First-principles data

Calculations on subsurface H migration toward the (100) surface of Mo (1.3 H atoms/nm², from the most stable subsurface site within 2.15 Å of the surface to the most stable surface site, tunneling neglected) with BEEF-vdW + harmonic transition-state theory on rescaled rev-vdW-DF2 geometries and vibrations (remark: the same calculation in rev-vdW-DF2 missed its lab check; rough, as the saddle is mainly a motion of other atoms) yield a log10 of the rate constant in s⁻¹ (200 °C) of 12.7, a log10 of the rate constant in s⁻¹ (300 °C) of 12.9 and a log10 of the rate constant in s⁻¹ (400 °C) of 12.9.
With LAK on r²SCAN geometries, we obtain for 4H-SiC (P63mc) with Tl on 6.25% of the Si sites (3.0×10²¹ cm⁻³) (periodic array of neutral dopants, site beside 4 C (hexagonal), at the undoped r2SCAN lattice, site symmetry 3m, no spin-orbit coupling) (remark: not checked against measurements; another form is close in energy, and other methods may prefer it; its carriers are neither clearly free nor bound; the valence band edge is ill-defined) a calculated mean energy of the majority-spin impurity band in the gap (above the valence band edge) of 0.33 eV, a calculated bottom of the majority-spin impurity band in the gap (above the valence band edge) of -0.25 eV, a calculated top of the majority-spin impurity band in the gap (above the valence band edge) of 0.69 eV, a filling of the majority-spin impurity band in the gap of 80 %, a share on Tl of the majority-spin impurity band in the gap of 21 % and a share on Tl's neighbors of the majority-spin impurity band in the gap of 54 %.
Calculations on the recoil ejection of Ti from the surface of initially bare TiN(100), then modified (added O: 8.4 per nm²) (kick along the outward normal to the Ti atom, which has 1 Ti-N and 4 Ti-O bonds to the surface and lies 0.25 Å below the highest atom, 0.71 nm² cell at 0 K, one trajectory after a recoil of 19.31 eV) with r²SCAN molecular dynamics yield a force pulling the Ti back (at 6.19 fs) of 4.58 eV/Å, a force pulling the Ti back (at 12.76 fs) of 5.99 eV/Å, a force pulling the Ti back (at 18.77 fs) of 8.16 eV/Å, a force pulling the Ti back (at 27.25 fs) of 6.88 eV/Å, a force pulling the Ti back (at 37.78 fs) of 3.59 eV/Å and a force pulling the Ti back (at 48.25 fs) of 2.36 eV/Å.
With rev-vdW-DF2, we obtain for Al-terminated γ-TiAl(110) with subsurface interstitial B (indices of the four-atom cell, 1.5 B atoms/nm², most stable site up to 2.15 Å deep) a vibrational frequency of B in the fixed host (lowest of three modes) of 590 cm⁻¹, a vibrational frequency of B in the fixed host (middle of three modes) of 619 cm⁻¹ and a vibrational frequency of B in the fixed host (highest of three modes) of 663 cm⁻¹.
Calculations on the band of the O-H stretch of hydrogen-bonded OH bonded to Hf and Si (one mode per cell) at the reacting site before the step O-H* + O-Hf(OH)3* → (O)2Hf(OH)2* + H2O (earlier: HfCl4 binds at O-H and loses Cl as HCl, then H2O replaces the grafted group's Cl with OH, releasing HCl (three times)) on SiO2 (amorphous, surface OH: 4.1 nm⁻²) (1.5 nm² per periodic cell) with PBEsol (remark: not checked against measurements; one small patch, and a learned potential made the glass) yield an infrared intensity (per cell, field normal to the surface) of 100 km/mol.
Calculations on the O–Ga complex (O_As–Ga_As) in gallium(III) arsenide (charge 0, spin 1/2, about C1 symmetry, nucleus: As with 4 Ga at 2.45 to 2.50 Å, 4.04 Å from the atom with the most spin) with DD-PBE0 on HSE06 geometries yield a quadrupole coupling eQVzz/h of ⁷⁵As of 17.6 MHz and a net spin on the atom (in its Voronoi cell) of 0.060 electrons.
Calculations on one hydrogen atom introduced into the amorphous Ta75Si25 structure (averaged over structural models, ZPE neglected) with PBEsol on rescaled r²SCAN geometries (remark: the same calculation in r2SCAN missed its lab check on diffusion barriers; for H in metallic glasses such barriers are mostly above the measured ones; a learned potential made the glass) yield an activation energy of permeation (per atom, from H2 gas) of -0.02 eV and an activation energy of diffusion of 0.59 eV.
With LDA + Kubo-Greenwood on PBEsol geometries, we obtain for randomly placed Nb atoms on Al sites in copper dialuminide [I4/mcm] (2.9 defects per 100 lattice sites, i.e. 4% of the Al sublattice, static lattice, directionally averaged) (remark: many defects may have changed form on relaxing) a residual resistivity of 42.9 μΩ cm and a residual resistivity per defect concentration of 15 μΩ cm per % of sites.
With r2SCAN, we obtain for an O atom (bonded to 1 Ga and 2 Zn; 3.44 Å from the defect) at interstitial H (charge -1; as a hydroxyl; nearest metals Zn at 2.4 Å, Ga at 2.4 Å, Zn at 2.5 Å, Zn at 2.7 Å and Zn at 2.7 Å) in Ga-Zn-O in the amorphous phase (Ga:Zn at. ratio 1:5) (remark: not checked against measurements; a learned potential made the glass; metals trap two of the electrons, and in HSE06 such forms are almost never as stable as charge +1; includes a lasting rearrangement of the glass; without the cell's charged background, about 0.2 eV higher per unit of positive charge; with the core hole its sign may differ) an initial-state O 1s binding-energy shift (relative to its element's mean in the defect-free film) of -0.19 eV and an initial-state O 1s binding-energy shift (relative to the same atom without the defect) of -0.45 eV.
Calculations on Sb at an Ti site in a-Ti35Al15N50 (mean value over the sites sampled) with PBEsol on r²SCAN geometries (remark: not checked against measurements; a learned potential made the glass; some hops don't start from their lowest state; only 2 sites gave a value; sites were chosen for an easy hop of the host's atom) yield a barrier to hop into a neighbouring Ti vacancy of 0.15 eV.
Calculations on the reaction CoCp(CO)2* + O* → Co(CO)2* + cyclo[CH(O)CHCHCHCH]* on Co(0001) with r²SCAN+rVV10//rev-vdW-DF2 (remark: the same calculation in rev-vdW-DF2 missed its lab check; its magnetic state may differ from rev-vdW-DF2's; the path may rise further; a lower path, on which other bonds change too, may exist; only an estimate, as no saddle converged) yield an activation barrier from the separately adsorbed reactants of 2.74 eV.
Calculations on a Ni substitutional on Si (Ni_Si) in 3C-silicon carbide (3C polytype, charge 0, spin 1, about Cs symmetry, nucleus: Ni with 4 C at 1.95 to 1.96 Å, part of the defect and with the most spin) with r²SCAN on HSE06 geometries (remark: transition-metal guests' couplings missed their lab check; the orbital term is left out, and may be large) yield an axial ⁶¹Ni hyperfine coupling b (A∥ = a + 2b) of 22.6 MHz.